First-principles data

With PET-MAD-S 1.6+D3(BJ) (machine-learned potential), we obtain for CdThBr6 (space group C2/m, #12) a lowest zone-center optical phonon frequency (negative if imaginary) of 39.78 cm^-1.

With r²SCAN, we obtain for ZrGaTl2 (space group I4/mmm, #139) a computed energy gap of 0.00 eV.

Calculations on YAgGa (space group P6_3/mmc, #194) with MS-PBEl yield an enthalpy of formation of -0.59 eV/atom.

With rev-vdW-DF2, we obtain for Ga2SSe2 (space group I41md) (remark: doubtful: it includes the strain energy of another functional's geometry) an enthalpy of formation of -0.58 eV/atom.

With HISS, we obtain for NbRh (space group P4/mmm, #123) (shear strain of +1.2% between the [100] and [001] directions) (remark: without LO-TO splitting) a maximum zone-center phonon frequency (no LO-TO splitting) of 231 cm^-1.

Calculations on YMn2Ga2C (space group P4/mmm, #123) ([100] axis strained by -3%, remaining dimensions unchanged) with OFR2 yield a net spin moment of 0.37 μB/atom.

With MACE-MPA-0 (machine-learned potential), we obtain for Cs2Ni2CoS4 (space group Fmmm, #69) (remark: doubtful: it relaxed to a cell whose proportions differ from the given one's by over 8%) a θD from the mean sound velocity of 184.2 K.

With r²SCAN, we obtain for TlGeGaF6 (space group P3, #143) a computed direct band gap of 5.211 eV.